crystal & case & theory & shortest Fe–As distance around Fe (×4) [Å] & force constant k of the Fe–As stretch (4 nearest As atoms) [eV/Å²] \\
\hline
zinc blende aluminum arsenide & Fe substituting for Al, -1 charge state with 4 unpaired e⁻ & HSE & 2.48 & 5.2 \\